Simulation summary

| formula | space group | system | functional | result |
|---|---|---|---|---|
| CaVSe3 | Pnma, No. 62 | - | HSE06 hybrid DFT | average DOS within approximately ±0.4 eV of the Fermi level 0.160 states/eV per atom; spin polarization ratio near the Fermi energy 46.94 %; highest spin moment of any atom 1.830 Bohr magnetons |
| C4H10N2O4 | Pccn, No. 56 | ε_biax = -2% in the (010) plane | HSE06+D3(BJ) | theoretical energy band gap 7.0 eV |